DFT results

HfO2/SiO2 gate stack on Si0.75Ge0.25(001) biaxially strained to Si, Si dangling bond (backed by one Ge, one O and one Si) (charge 0; spin moment 1 μB; 0.6 Å into the Si0.75Ge0.25 from the Si0.75Ge0.25/SiO2 interface at the channel's upper face; nearest its centre are Si at 0.0 Å, O at 1.7 Å and Si at 2.3 Å) in a stack
functional: PBEsol on HSE06 geometries
remark: atoms' shifts narrowly missed their lab check; one small model of the interface; the alloy is an ordered stand-in
initial-state contribution to the defect-induced Si 2p binding-energy shift of an atom 0.0 Å from the defect's center: 0.14 eV
initial-state contribution to the defect-induced O 1s binding-energy shift of an atom 1.7 Å from the defect's center: 0.00 eV
initial-state contribution to the defect-induced Si 2p binding-energy shift of an atom 2.3 Å from the defect's center: 0.05 eV
initial-state contribution to the defect-induced Ge 2p binding-energy shift of an atom 2.3 Å from the defect's center: 0.06 eV
initial-state contribution to the defect-induced O 1s binding-energy shift of an atom 3.0 Å from the defect's center: 0.08 eV
initial-state contribution to the defect-induced Si 2p binding-energy shift of an atom 3.2 Å from the defect's center: -0.04 eV

amorphous 2:1:3 indium-gallium-zinc oxide, In atom (bonded to 5 O; to 6 O without the defect; 2.45 Å from the defect) at an O vacancy (charge 0; the missing O was bonded to 2 In, 1 Ga and 1 Zn; nearest metals Ga at 1.7 Å, In at 2.1 Å, In at 2.4 Å, Zn at 2.7 Å and Zn at 2.9 Å)
functional: HSE06 on r2SCAN geometries
remark: such values missed their lab check, which had only other elements; a learned potential made the glass; it may ionize in a larger cell
indium-115 quadrupolar coupling C_Q: -268 MHz

a-InGaZnO4 (6.9 OH/nm²), F atom (bonded to W, and to In of the surface; one of 2 alike) of intact adsorbed WF6, surface coverage 0.86 nm⁻²
functional: r2SCAN+rVV10
remark: one small patch, and a learned potential made the glass; the surface is metastable, as it has a lower form; a bond of the surface opens
internuclear distance of the fluorine-tungsten bond: 2.06 Å
bond length between adsorbate F and surface In: 2.20 Å
height z (z = 0 at the top heavy atom of the adsorbate-free surface): 0.2 Å

hydroxylated m-HfO2(-111) with 2.3 terminal and 2.3 bridging OH groups per nm², gain peak (mostly the O-H stretch of hydrogen-bonded OH bonded to two Hf) in the infrared difference spectrum (after less before, reacting groups only, field normal to the surface, 20 cm-1 line width) of the step O-H* + SiMe3(NMe2) → O-SiMe3* + HNMe2, slab model with a cell area of 1.3 nm²
functional: r2SCAN+rVV10
remark: such values missed their lab check in r2SCAN+rVV10; the product may have lower forms
wave number (harmonic): 3254 1/cm

gaseous MoO2(OOH)Cl
functional: ωB97X-D3(BJ)
μ: 2.62 D

rutile-type TiO2 with 1 Be and 2 Sb substituted on the Ti sublattice per 8-formula-unit cell, lowest-energy configuration found, relaxed to zero stress, space group P1, parent rutile axes with a ≤ b
functional: LDA
remark: not checked against measurements; the rutile cell is partly reconstructed; undoped rutile TiO2 comes out much too soft; includes local shifts around the defects
average Ti polar off-centering along a: 0.065 Å
average polar displacement of Ti along b: 0.044 Å
avg. Ti polar shift ∥ c: 0.059 Å

Ru (P63/mmc), W substituting for Ru at the basal ⟨a⟩ edge dislocation, 1/3⟨11-20⟩(0001) slip system, line direction ξ = ⟨1-100⟩, 1 defect per 9.3 Å of line length
functional: RPBE on PBEsol geometries
remark: the same calculation in r2SCAN missed its lab check in other metals
binding energy to the dislocation (positive = attractive): 0.36 eV

surface reaction cyclo[C(CH2CH3)(SiI3)CHCHCHCH](ads) → EtCp(ads) + SiI3(ads) on Si-terminated IrSi(011) (b < a < c setting)
functional: rev-vdW-DF2
breaking C-Si bond distance at the TS: 2.49 Å
magnitude of the imaginary frequency at the transition state in the rigid-slab approximation: 115 1/cm
Bader charge on the adsorbate in the transition state (net): -0.68 e
zero-point energy contribution to the forward activation barrier: -0.05 eV